Simulation summary

## Li5Hg4Pb in P4/mmm
r2SCAN results
lead electric field gradient (Vzz): -11.5 ×10²¹ V/m²
asymmetry parameter η of the Pb EFG tensor: 0.00